Simulation summary

Crystal, System, Functional, Remark, a_iso(¹⁴N) [MHz], Dipolar hyperfine coupling T of ¹⁴N (A∥ = A_iso + 2T) [MHz], ¹⁴N NQCC [MHz], Voronoi spin population of the atom [electrons]
wurtzite AlN, "complex of an O dopant on a N site and a Ga dopant on an Al site (O_{N}–Ga_{Al}), charge 0, spin 1/2, about Cs symmetry, nucleus: N with 3 Al at 1.86 to 1.88 Å and 1 Ga at 1.97 Å, 1.97 Å from the atom with the most spin", DD-PBE0 on HSE06 geometries, this charge is never the stable one, 40.3, 4.37, 0.93, 0.098
wurtzite GaN, "complex of a S dopant on a N site and a Ca dopant on a Ga site (S_{N}–Ca_{Ga}), charge +1, spin 1/2, about Cs symmetry, nucleus: N with 3 Ga at 1.95 to 2.02 Å and 1 Ca at 2.22 Å, with the most spin", DD-PBE0 on HSE06 geometries, -, 26.1, 34.0, 3.38, 0.715
zinc blende BN, "complex of an O dopant on a N site and a C dopant on a N site (O_{N}–C_{N}), charge +1, spin 1/2, about C1 symmetry, nucleus: N with 4 B at 1.54 to 1.59 Å, 2.6 Å from the atom with the most spin", DD-PBE0 on HSE06 geometries, -, 4.86, 3.53, 0.49, 0.053